Computed values

Formula	Space group	Case	Functional	Remark	Result
Y2ClF	R3m	(11-20) surface, 7.4 Å film	GGA-PBE	doubtful: the gap is so narrow that the bands may be crossed or inverted	calculated minimum direct energy gap 0.068 eV
Ba3SrHg2Bi4	No. 8	-	PBE+D3	-	V/N 40 Å^3/atom